- tetragonal Hf2ZrNbS8 (space group #111), at 5 GPa: LDA volume per atom 18.3 Å³ per atom
- tetragonal TaNbO4 (space group #113): LDA average DOS within approximately ±0.4 eV of the Fermi level 0.443 states/eV per atom
- orthorhombic Pb2ZrGeO6 (space group #25): LDA reciprocal of the direction-averaged inverse hole effective mass 0.518 m_e
- monoclinic Co3NiSi8 (space group #12), +3% biaxial strain in the (100) plane, other dimensions held: PBEsol mean nearest-neighbour (NN) spacing 2.326 Å, shortest bond length from Co to its first coordination sphere 2.307 Å, distance from cobalt to the furthest atom in its first coordination sphere 2.361 Å